DFT results

crystal	symmetry	system	theory	result	experiment
rock salt MgO	-	-	PBE+D3	hole mass (harmonic mean over directions) 0.858 m_e; shear modulus (Hill average) 126.9 GPa; Young's modulus (Hill average) 299.9 GPa; elastic constant C11 296.7 GPa; elastic constant C12 87.09 GPa	shear modulus 130.8 GPa (periclase, 298 K), Young's modulus 303.4 GPa (ceramic), C11 293 GPa (single crystal), C12 91 GPa (rock-salt)
Ge3Si13	Cm	+1.6% biaxial strain in the (001) plane	DFT (PBE)	lattice constant a 13.16 Å; lattice constant b 3.972 Å; lattice constant c 13.43 Å; density 2.807 g/cm³; mean distance to the nearest neighbour 2.392 Å; shortest distance from Ge to its first shell of neighbours 2.432 Å	-